Q: What does DFT-r2SCAN give for a (110)-oriented RuAuAl<sub>2</sub> surface [P4/mmm, No. 123]?
A: The work function is 4.79 eV.

Q: What does DFT-r2SCAN give for VReSi4(100) surface [Cmmm, No. 65]?
A: The work function is 4.27 eV.

Task: estimate the DFT-r2SCAN result for a (11-20)-oriented LaNi<sub>2</sub>Zn<sub>3</sub> surface [P6/mmm, No. 191] (no spin).
Answer: work function 3.65 eV

Task: estimate the DFT-r2SCAN result for a (211)-oriented LaPd<sub>3</sub>Si surface [P4/nmm, No. 129].
Answer: work function 3.67 eV

Task: estimate the DFT-r2SCAN result for the (010) surface of Cs2NiPt3Ge4 [C222] (no spin).
Answer: work function 0.76 eV

Task: estimate the DFT-r2SCAN result for a (0001)-oriented Re<sub>5</sub>Pd<sub>2</sub> surface [R-3m, No. 166].
Answer: work function 4.52 eV

Task: estimate the DFT-r2SCAN result for the (10-10) surface of HfAl2Ge2 [P-3m1].
Answer: work function 4.52 eV

Task: estimate the r2SCAN+rVV10 result for the (02-21) surface of PdTe3 [P-3m1].
Answer: work function 5.12 eV